HfPt2Te6 (R-3) / rVV10 / elastic constant C33 28.43 GPa / elastic constant C44 12.88 GPa / Poisson's ratio (Hill average) 0.318
TiTaRuAl (Pmmm) / PBEsol / volume 15.2 Å³/atom
epsilon-Ti$_2$N, +1.5% axial strain in the [110] direction / PBEsol / density of states within about 0.2 eV of the Fermi level 0.487 states/eV per atom / energy relative to the unstrained cell 3.235 meV/atom / uniaxial stress, positive in tension 5.604 GPa
Ru$_2$Co (P6$_3$/mmc), in the Fe$_2$Co lattice / optPBE-vdW / density of states within about 0.2 eV of the Fermi level 1.372 states/eV per atom / spin polarisation near the Fermi level 6.86 % / largest spin moment on one atom 0.586 μB